Simulation summary

## Ba2CuWO6 [I4/mmm], neutral barium vacancy (VBa), 30-atom cell, from the pure elements
DFT-PBEsol results
remark: doubtful
E_form: 8.1 eV